First-principles data

Q: What does r²SCAN+U give for Mn(SO4)F [C2/c]?
A: The altermagnetic (AM) stabilisation energy ΔE = min(E_non-AM) − min(EAM) is -16.3 meV per magnetic atom.

Q: What does r²SCAN give for O₄TcTi [Pnc2]?
A: The altermagnetic (AM) stabilisation energy ΔE = min(E_non-AM) − min(EAM) is -1.1 meV per magnetic atom.

Q: What does r²SCAN+U give for CoO [P42/mnm]?
A: The altermagnetic (AM) stabilisation energy ΔE = min(E_non-AM) − min(EAM) is -17.2 meV per magnetic atom.

Q: What does r²SCAN+U give for BeCuO₂ [Pna2₁]?
A: The altermagnetic (AM) stabilisation energy ΔE = min(E_non-AM) − min(EAM) is -10.6 meV per magnetic atom.

Task: estimate the r²SCAN+U result for V3O4 [C2/c].
Answer: altermagnetic (AM) stabilisation energy ΔE = min(E_non-AM) − min(EAM) -14.8 meV per magnetic atom

Q: What does r²SCAN+U give for O₅TiV₂ [Cc]?
A: The altermagnetic (AM) stabilisation energy ΔE = min(E_non-AM) − min(EAM) is -12.0 meV per magnetic atom.

Task: estimate the r²SCAN result for FeGa₂N₃ [Cmc2₁].
Answer: altermagnetic (AM) stabilisation energy ΔE = min(E_non-AM) − min(EAM) -3.5 meV per magnetic atom

Q: What does r²SCAN give for Fe₄GaMnO₂₄Sc₂Y₈ [Cc]?
A: The altermagnetic (AM) stabilisation energy ΔE = min(E_non-AM) − min(EAM) is 8.1 meV per magnetic atom, the average AM spin splitting is 0.156 eV and the maximal altermagnetic spin-splitting energy is 0.49 eV.

Task: estimate the r²SCAN result for Co₂Ni [Fd-3m].
Answer: altermagnetic (AM) stabilisation energy ΔE = min(E_non-AM) − min(EAM) -296.0 meV per magnetic atom

Task: estimate the r²SCAN result for Al₅Fe₂ [P4/mmm].
Answer: altermagnetic (AM) stabilisation energy ΔE = min(E_non-AM) − min(EAM) -162.6 meV per magnetic atom

Q: What does r²SCAN give for AsCuFeO₅ [Pnnm]?
A: The altermagnetic (AM) stabilisation energy ΔE = min(E_non-AM) − min(EAM) is -64.5 meV per magnetic atom.

Task: estimate the r²SCAN+U result for Mn₂O₅Ti [Cc].
Answer: altermagnetic (AM) stabilisation energy ΔE = min(E_non-AM) − min(EAM) -44.5 meV per magnetic atom

Task: estimate the r²SCAN+U result for CuNi₂O₄ [C2/c].
Answer: altermagnetic (AM) stabilisation energy ΔE = min(E_non-AM) − min(EAM) -0.4 meV per magnetic atom